DFT results

Calculations on a Mg self-interstitial in half-Heusler MgNiBi with r²SCAN yield a binding energy of a single interstitial Mg atom of -0.59 eV, an intercalation voltage for one added Mg atom of -0.29 V, a relaxation volume of one Mg interstitial of 15.1 Å^3 and a difference in total cell magnetic moment (with minus without one interstitial Mg atom) of 0.00 μ_B.